When Ho5ErN6 (space group C2/m) is calculated with r2SCAN shifted to the HSE06 gap, the refractive index n (λ → ∞) is 3.02, the electronic part of the relative permittivity (εel) is 9.12, the refractive index at a wavelength of 589 nm is 2.97, the long-wavelength Δn is 0.000, the refractive-index anisotropy at 589 nm is 0.008 and the lowest photon energy with direct absorption coefficient α_dir ≥ 1 μm⁻¹ is 1.38 eV.

When C18H14AuCl2PS (space group P-1) is calculated with r2SCAN+rVV10 shifted to the HSE06 gap, the refractive index n (λ → ∞) is 1.92, the electronic part of the relative permittivity (εel) is 3.67, the refractive index at a wavelength of 589 nm is 1.99, the long-wavelength Δn is 0.205, the refractive-index anisotropy at 589 nm is 0.241 and the Abbe number Vd is 18.

When SrPa(BO3)2 (space group R-3) is calculated with r2SCAN shifted to the HSE06 gap, the refractive index n (λ → ∞) is 1.72, the electronic part of the relative permittivity (εel) is 2.96, the refractive index at a wavelength of 589 nm is 1.74, the long-wavelength Δn is 0.063, the refractive-index anisotropy at 589 nm is 0.065 and the Abbe number Vd is 52.

We ran r2SCAN+rVV10 shifted to the HSE06 gap on Sr₃Se₂S (space group Immm) and found that its refractive index n (λ → ∞) is 2.14, its electronic part of the relative permittivity (εel) is 4.59, its refractive index at a wavelength of 589 nm is 2.24, its long-wavelength Δn is 0.001, its refractive-index anisotropy at 589 nm is 0.002 and its Abbe number Vd is 16.